DFT results

1. pristine Cu(111), surface Cu atom (bonded to 9 Cu, and to Hf of the adsorbate; 0.2 Å below the adsorbate-free surface's top heavy atom) beside intact adsorbed HfCl4, 1.14 nm⁻² coverage: PBEsol ΔSCF on r2SCAN+rVV10 geometries (remark: its lab check passed, but had no case like this) binding energy E_b of the copper 2p3/2 level with respect to the Fermi energy after calibration to one experimental line 933.21 eV, binding energy offset of the copper 2p3/2 photoemission peak from the substrate's own peak 0.40 eV